Simulation summary

| formula | system | method | remark | coverage-averaged adsorption energy at 4.1/nm², per adsorbate, negative when stable [eV] | coverage-averaged adsorption energy at 4.8/nm², per adsorbate, negative when stable [eV] |
|---|---|---|---|---|---|
| an adlayer of cod on Al-terminated θ-CuAl2(001) | 1.46 nm² cell, cod: 1,5-cyclooctadiene | r2SCAN+rVV10//rev-vdW-DF2 | not checked against measurements; the surface itself rearranges; a forced packing, past saturation | -0.45 | 0.66 |